Calculations on tetragonal ScTi2O (scandium titanium oxide) in P4/nmm, tetragonal with DFT (r2SCAN) yield a density of 4.51 g/cm³, an energy above competing phases of 51 meV/atom, a cohesive energy of 5.62 eV/atom and a states at Fermi level of 0.78 per eV per atom.